Computed values

- 3R-AgInO2, biaxial ε∥ = -3%, (11-20) plane: r²SCAN strain energy 23.48 meV per atom, mean in-plane stress (negative in compression) -8.451 GPa